First-principles data

Q: What does AM05 give for AuAlTe2 (space group I-42d)?
A: The formation energy is -0.23 eV per atom.

Task: estimate the MACE-MPA-0 (machine-learned potential) result for Ni2AgSb (space group Fm-3m) (on the lattice of Ni2CuSb).
Answer: lowest optical phonon at the zone centre (negative if imaginary) 176.4 cm⁻¹

Task: estimate the PBEsol result for hexagonal SrPt2Zn3 (space group P6/mmm).
Answer: resistivity at 300 K 10.6 μΩ cm

Task: estimate the HSE06 result for Ca2LaTaO6 (space group R-3).
Answer: theoretical band gap 5.33 eV

Task: estimate the HSE12 result for cubic LaYGaAl (space group F-43m).
Answer: theoretical band gap 0.00 eV

Task: estimate the PET-MAD-S 1.6 (machine-learned potential) result for BaGaAlS4 (space group P4/nbm).
Answer: volume 26.0 Å³ per atom

Q: What does PBEsol give for monoclinic Mg4Ga2AsPN8 (space group Pm)?
A: The mean electronic relative permittivity is 4.918 and the long-wavelength refractive index (mean over directions) is 2.217.

Task: estimate the r2SCAN result for cubic MnPd2Ga (space group Fm-3m).
Answer: density of states within about 0.2 eV of the Fermi level 0.425 states/eV per atom, mean Fermi velocity 7.754 10⁵ m/s, spin polarisation near the Fermi level -17.93 % and largest spin moment on one atom 4.186 μB

Q: What does PBEsol give for monoclinic Mg2Cd2HgSeTe4 (space group Cm)?
A: The volume is 32.6 Å³ per atom.

Q: What does PET-OMat-S (machine-learned potential) give for monoclinic Ga2AsSb (space group Cm)?
A: The volume is 26.8 Å³ per atom.

Q: What does r2SCAN give for trigonal Ru2Ni (space group P-3m1) (+1.6% equibiaxial strain in (0001))?
A: The resistivity from phonons at 300 K (in the basal plane) is 17.34 μΩ cm, the resistivity from phonons at 300 K (along c) is 26.49 μΩ cm, the electron-phonon coupling constant λ is 0.876 and the electrons' mean free path at 300 K is 2.743 nm.

Task: estimate the HSE06 result for tetragonal Ga2PN (space group P4/mmm).
Answer: density of states within about 0.4 eV of the Fermi level 0.299 states/eV per atom